Compound  Symmetry  System  Functional  Remark  ΔE_f [eV/atom]
Fe3CuBi2Sb2Te4  Pm  1 + 1 superlattice  r²SCAN  not the ground state  0.1
HfZrAl3  Cc, monoclinic  2:2 superlattice  MACE-MPA-0 (machine-learned potential)  -  -0.5
Ba2ZnHgO4  P2/m, monoclinic  1:1 superlattice  mBEEF  doubtful: it includes the strain energy of another functional's geometry  -2.0
AgCO3  R-3c  -  rSCAN  doubtful: it includes the strain energy of another functional's geometry  -0.9
MgYCuAsP  P3m1, trigonal  2:2 superlattice  WC  doubtful: it includes the strain energy of another functional's geometry  -0.9
BaGe2  P-3m1  -  RPA@r2SCAN  -  -0.6
VAu2  Immm, orthorhombic  -  rMS-RPBEl  -  -0.2
CaCuAuSn2  P2/m, monoclinic  1:1 superlattice  PET-MAD-S 1.6 (machine-learned potential)  -  -0.4